Computed values

[r²SCAN] zirconium nickel nitride (Zr4Ni2N) (Fd-3m): formation energy from the elements = -0.84 eV/atom
[r²SCAN] magnesium chromium boride (MgCrB4) (Immm): formation energy from the elements = -0.26 eV/atom
[r2SCAN+rVV10] CsZr2OTe2 (P4/mmm): formation energy from the elements = -1.78 eV/atom
[r²SCAN] Heusler Ni2ZnGe: formation energy from the elements = -0.21 eV/atom
[r²SCAN] zirconium germanide (Zr2Ge3) (Pmmn): formation energy from the elements = -0.72 eV/atom
[r²SCAN] calcium hafnate (CaHfO3) (Cmcm): formation energy from the elements = -3.59 eV/atom [measured: CaHfO3 (Pnma): formation enthalpy = -425.1 kcal/mol (298 K)]
[r²SCAN] titanium tungsten carbide (Ti3WC4) (Cmmm): formation energy from the elements = -0.78 eV/atom
[r²SCAN] intermetallic ErZn2 (Imma): formation energy from the elements = -0.46 eV/atom
[r2SCAN+rVV10] Pb8Bi9Te9 (Imm2): formation energy from the elements = -0.28 eV/atom
[r2SCAN+rVV10] lithium zinc oxide (Li2ZnO2) (P63/mmc): formation energy from the elements = -1.82 eV/atom
[r2SCAN+rVV10] BiSc3Ge6Se12 (C2/m): formation energy from the elements = -0.80 eV/atom
[HSE06] cadmium platinum selenide (Cd23PtSe24) (C2/m): formation energy from the elements = -0.59 eV/atom
[r²SCAN] intermetallic ZrPdAgAu (Pmn21): formation energy from the elements = -0.51 eV/atom
[r²SCAN] GdB2C2 (P4/mbm): formation energy from the elements = -0.51 eV/atom
[r²SCAN] silicon carbide (SiC) (P-3m1): formation energy from the elements = -0.17 eV/atom [measured: SiC (phase not stated): formation enthalpy = -65.3 kJ/mol (298 K)]
[r2SCAN+rVV10] mercury cadmium beryllium telluride (Hg2CdBe3Te6) (C2): formation energy from the elements = -0.36 eV/atom
[r²SCAN] scandium titanium nitride (ScTi2N3) (C2/m): formation energy from the elements = -2.02 eV/atom
[r²SCAN] hafnium tin oxide (HfSnO4) (Amm2): formation energy from the elements = -2.81 eV/atom
[r²SCAN] TbNiSiH2 (P63/mmc): formation energy from the elements = -0.69 eV/atom
[r²SCAN] intermetallic Ti2Mn2Pd3Bi (P4/nmm): formation energy from the elements = -0.35 eV/atom
[r²SCAN] intermetallic Mn2Ga3 (P4/m): formation energy from the elements = -0.18 eV/atom
[r²SCAN] scandium titanium oxide (Sc2TiO5) (C2/c): formation energy from the elements = -3.65 eV/atom
[HSE06] MgGeV2O8 (P1): formation energy from the elements = -2.31 eV/atom
[r2SCAN+rVV10] potassium magnesium bromide (K2MgBr4) (I4/mmm): formation energy from the elements = -1.84 eV/atom